AlBN2 [P-4m2], -1.5% uniaxial strain along [100] / DD-RSH-CAM / calculated smallest direct gap: 5.300 eV
Zn₅S₄Te [R3m], P = 4.5 GPa / GW (G0W0 from r²SCAN) / calculated smallest direct gap: 1.542 eV
AgIn₃As₂S₂ [P4̄m2] / HSE06 / calculated smallest direct gap: 0.666 eV
SrTiSi₂O₇ [Cmcm], -0.75% strain applied along the [001] axis / HSE06 / calculated smallest direct gap: 5.895 eV / energy relative to the unstrained cell: 0.581 meV/atom / uniaxial stress, positive in tension: -1.977 GPa